Computed values

[EAM (force field)] TiAl3 (Pmm2): energy relative to the C2/m structure = -38.71 meV/atom
[TPSS] MnCo3PtNi3 (P-4m2): density of states within about 0.2 eV of the Fermi level = 1.294 states/eV per atom, spin polarisation near the Fermi level = -30.91 %, largest spin moment on one atom = 2.876 μB